Simulation summary

1. Cd2BeO3 (space group Cmc2_1), (110) surface plane, t_film = 15.0 Å: HSE06 calculated band gap 1.74 eV
2. Ca6HfS8 (space group Fm-3m): HSE06 calculated band gap 3.31 eV
3. GaInSe3 (space group C2/m), two-dimensional structure, 1 monolayer: PBEsol+D3(BJ) calculated band gap 1.31 eV
4. YClBr2 (space group C2/m), sheet, 2 layers: HISS calculated band gap 5.83 eV